DFT results

Calculations on LaCuSiH (P3m1) with r²SCAN+rVV10 yield a theoretical density of 5.89 g/cm³, an energy above the convex hull of competing phases of 83 meV per atom, a cohesion energy of 4.47 eV atom⁻¹ and a D(E_F) of 0.51 per eV per atom.
With vdW-DF-cx, we obtain for Tl2(OH)Cl (P21/m) a theoretical density of 7.35 g/cm³.
With r2SCAN, we obtain for AlRhNbLi (#216) a theoretical density of 6.65 g/cm³, an energy above the convex hull of competing phases of -21 meV per atom and a cohesion energy of 4.87 eV atom⁻¹.
With r2SCAN, we obtain for Li4BH10N3 (#199) a theoretical density of 1.05 g/cm³, an energy above the convex hull of competing phases of 5 meV per atom and a cohesion energy of 3.30 eV atom⁻¹.